{"formula": "electron-impact cracking of Ta(OH)₄ gas to Ta(OH)₃⁺ + OH + 2e⁻", "xc": "CCSD(T)//ωB97X-D3(BJ)", "remark": "not checked against measurements", "thermochemical threshold energy at 0 K [eV]": 10.68}